Computed values

| Formula | Symmetry | Case | Theory | Remark | Result |
|---|---|---|---|---|---|
| VW<sub>2</sub>Si<sub>6</sub> | Immm | (010) slab, 7.8 Å film | DFT-PBE | - | density of states N(E) averaged over approximately E<sub>F</sub> ± 0.2 eV 0.736 states/eV per atom |
| Ta<sub>2</sub>Nb<sub>3</sub>CN<sub>4</sub> | I4/mmm | (110) slab, 6.6 Å film | DFT-PBEsol | - | density of states N(E) averaged over approximately E<sub>F</sub> ± 0.2 eV 0.592 states/eV per atom |
| AgAl | R-3m | - | DFT-PBE | - | density of states N(E) averaged over approximately E<sub>F</sub> ± 0.2 eV 0.337 states/eV per atom; Fermi velocity averaged over the Fermi surface 10.19 10⁵ m/s |
| Co<sub>2</sub>ZrSi<sub>2</sub> | I4/mmm | (100) slab, 5.6 Å film | rev-vdW-DF2 | - | density of states N(E) averaged over approximately E<sub>F</sub> ± 0.2 eV 1.066 states/eV per atom |
| FeCo2 | - | (0001) film, about 12 Å thick ({111} on the underlying cubic axes), with Pt for the outermost Co | DFT-PBEsol | doubtful | density of states N(E) averaged over approximately E<sub>F</sub> ± 0.2 eV 0.808 states/eV per atom; spin polarization P close to the Fermi level -46.47 % |
| Fe<sub>3</sub>Pt | - | (111) surface slab, about 9 Å thick | DFT-PBEsol | - | density of states N(E) averaged over approximately E<sub>F</sub> ± 0.2 eV 1.207 states/eV per atom; maximum spin magnetic moment on a single atom 2.895 Bohr magnetons |
| Ge | - | - | PBE+rVV10L | - | density of states N(E) averaged over approximately E<sub>F</sub> ± 0.2 eV 0.017 states/eV per atom |
| AuO<sub>2</sub> | I4<sub>1</sub>/amd | (001) slab, 7.1 Å film | DFT-PBEsol | - | density of states N(E) averaged over approximately E<sub>F</sub> ± 0.2 eV 1.099 states/eV per atom |
| alpha-Ti | - | (0001) slab, 13.9 Å film | PW91 | - | density of states N(E) averaged over approximately E<sub>F</sub> ± 0.2 eV 1.519 states/eV per atom |
| Al | - | (001) film, about 10 Å thick, with Ag for the outermost Al | rSCAN | doubtful | density of states N(E) averaged over approximately E<sub>F</sub> ± 0.2 eV 0.432 states/eV per atom |
| rock-salt VC | - | (001) slab, 16.5 Å film | DFT-PBEsol | - | density of states N(E) averaged over approximately E<sub>F</sub> ± 0.2 eV 0.549 states/eV per atom |
| Co<sub>2</sub>HfSi<sub>2</sub> | I4/mmm | - | DFT-PBEsol | - | density of states N(E) averaged over approximately E<sub>F</sub> ± 0.2 eV 0.508 states/eV per atom |
| MgHg<sub>2</sub> | C2/m | (001) slab, 6.8 Å film | DFT-PBEsol | - | density of states N(E) averaged over approximately E<sub>F</sub> ± 0.2 eV 0.420 states/eV per atom |
| FeCoNi<sub>2</sub>B<sub>2</sub> | Fmm2 | (110) slab, 3.6 Å film | DFT-PBE | - | density of states N(E) averaged over approximately E<sub>F</sub> ± 0.2 eV 0.814 states/eV per atom; spin polarization P close to the Fermi level -50.15 %; maximum spin magnetic moment on a single atom 2.558 Bohr magnetons |
| 4H-Cu | - | (0001) slab, 18.7 Å film | MS2 | - | density of states N(E) averaged over approximately E<sub>F</sub> ± 0.2 eV 0.325 states/eV per atom |
| MgPt<sub>2</sub>Al | P2<sub>1</sub> | (001) slab, 10.0 Å film | DFT-r2SCAN | doubtful | density of states N(E) averaged over approximately E<sub>F</sub> ± 0.2 eV 0.384 states/eV per atom |
| WMoC | P2<sub>1</sub>/c | (001) slab, 9.1 Å film | DFT-PBEsol | - | density of states N(E) averaged over approximately E<sub>F</sub> ± 0.2 eV 0.614 states/eV per atom |
| CoNiGeSi3 | R3m | (11-20) surface, 5.7 Å film | DFT-PBEsol | - | density of states N(E) averaged over approximately E<sub>F</sub> ± 0.2 eV 0.613 states/eV per atom |
| Fe<sub>2</sub>PtNi | Pmmm | (110) slab, 6.4 Å film | WC | - | density of states N(E) averaged over approximately E<sub>F</sub> ± 0.2 eV 0.903 states/eV per atom; spin polarization P close to the Fermi level -63.48 %; maximum spin magnetic moment on a single atom 2.996 Bohr magnetons |
| LaCu<sub>2</sub>Si<sub>2</sub> | I4/mmm | - | r2SCAN+rVV10 | - | density of states N(E) averaged over approximately E<sub>F</sub> ± 0.2 eV 0.264 states/eV per atom |
| Pd<sub>3</sub>B | Pnma | (001) slab, 9.7 Å film | DFT-PBE | - | density of states N(E) averaged over approximately E<sub>F</sub> ± 0.2 eV 0.386 states/eV per atom |
| gray antimony (Sb) | - | (0001) slab, 11.0 Å film | PW91 | - | density of states N(E) averaged over approximately E<sub>F</sub> ± 0.2 eV 0.066 states/eV per atom |
| bcc K | - | (111) slab, 7.6 Å film | revPBE | doubtful: the k-mesh, or the interpolation on it, may be too coarse | density of states N(E) averaged over approximately E<sub>F</sub> ± 0.2 eV 0.777 states/eV per atom |
| Hf<sub>2</sub>CO | R-3m | (10-10) slab, 5.6 Å film | DFT-r2SCAN | - | density of states N(E) averaged over approximately E<sub>F</sub> ± 0.2 eV 0.399 states/eV per atom |
| rock-salt ZrN | - | - | DFT (LDA) | - | density of states N(E) averaged over approximately E<sub>F</sub> ± 0.2 eV 0.316 states/eV per atom; Fermi velocity averaged over the Fermi surface 10.70 10⁵ m/s |
| GeSiCSn | R3m | (11-20) slab, 9.4 Å film | DFT-PBE | - | density of states N(E) averaged over approximately E<sub>F</sub> ± 0.2 eV 0.329 states/eV per atom |
| Co<sub>2</sub>NiCu<sub>2</sub> | Immm | - | DFT (LDA) | - | density of states N(E) averaged over approximately E<sub>F</sub> ± 0.2 eV 0.954 states/eV per atom; spin polarization P close to the Fermi level -57.23 %; maximum spin magnetic moment on a single atom 1.453 Bohr magnetons |
| MnP-type NiSi | Pnma | - | AM05 | - | density of states N(E) averaged over approximately E<sub>F</sub> ± 0.2 eV 0.257 states/eV per atom |
| SrNi<sub>2</sub>Ge<sub>2</sub> | I4/mmm | (100) slab, 6.3 Å film | DFT-PBE | - | density of states N(E) averaged over approximately E<sub>F</sub> ± 0.2 eV 0.497 states/eV per atom |
| PdNi3 | P21/m | (010) surface, 3.6 Å film | DFT-PBEsol | - | density of states N(E) averaged over approximately E<sub>F</sub> ± 0.2 eV 1.658 states/eV per atom; spin polarization P close to the Fermi level -78.81 %; maximum spin magnetic moment on a single atom 0.806 Bohr magnetons |
| MoRu | P-6m2 | (11-20) slab, 6.8 Å film | DFT-r2SCAN | - | density of states N(E) averaged over approximately E<sub>F</sub> ± 0.2 eV 1.124 states/eV per atom |
| CuSe | Pmmn | isolated sheet, 3 layers | PBE+D3(BJ) | - | density of states N(E) averaged over approximately E<sub>F</sub> ± 0.2 eV 0.431 states/eV per atom |